1. Os2Al3 [I4/mmm], free-standing 0.99 nm diameter [110] nanowire, 25 atoms per repeat, as Al15Os10: RPBE on rescaled r2SCAN geometries (remark: partly reconstructed from the ideal cut; functionals differ widely on its moments) density of states at the Fermi level 0.743 states/(eV atom)
2. NbP [I41md], free-standing 1.58 nm diameter [110] nanowire, 58 atoms per repeat, as Nb29P29: RPBE on rescaled r2SCAN geometries (remark: partly reconstructed from the ideal cut; functionals differ widely on its moments) density of states at the Fermi level 0.554 states/(eV atom)
3. Al3Ir [P63/mmc], freestanding [2-1-10]-oriented nanowire, 0.6 nm in diameter,, 8 atoms per unit cell, composition Al6Ir2: PBEsol on rescaled r2SCAN geometries density of states at the Fermi level 0.314 states/(eV atom)
4. W [Im-3m], random substitution of tungsten by antimony, 3.0 defects per 100 lattice sites: LDA on PBEsol geometries density of states at the Fermi level 0.45 states/(eV atom)
5. Ru [P63/mmc], randomly placed Mn atoms on Ru sites, 3.1 per 100 lattice sites, begun with parallel moments: LDA on PBEsol geometries density of states at the Fermi level 0.87 states/(eV atom)
6. CuAl2 [I4/mcm], randomly placed Sb atoms on Al sites, 11.9 per 100 lattice sites, or 18% of the Al sites: r2SCAN on PBEsol geometries (remark: not fully relaxed) density of states at the Fermi level 0.26 states/(eV atom)
7. amorphous solid Ru36Al24N40, melt-quench model: r2SCAN on PBEsol geometries (remark: some light atoms bonded to each other; its elements have begun to separate, so it may depend on the cell's size; a learned potential made the glass) density of states at the Fermi level 0.43 states/(eV atom)
8. CoSi2 [Fm-3m], randomly placed Rh atoms on Co sites, 2.9 per 100 lattice sites, or 9% of the Co sites: LDA on PBEsol geometries density of states at the Fermi level 0.32 states/(eV atom)